Simulation summary

Formula  Space group  System  Theory  Length of the most stretched Al–N bond at 0% shear strain [angstrom]  Length of the most stretched Al–N bond at 1.4% shear strain [angstrom]  Length of the most stretched Al–N bond at 3.5% shear strain [angstrom]  Length of the most stretched Al–N bond at 7% shear strain [angstrom]  Length of the most stretched Al–N bond at 10.5% shear strain [angstrom]  Length of the most stretched Al–N bond at 12.2% shear strain [angstrom]
aluminium nitride (AlN)  P63mc  B4 structure, fully relaxed (pure) shear in the (11-22)[11-2-3] system  r2SCAN  1.887  1.890  1.895  1.902  1.907  1.909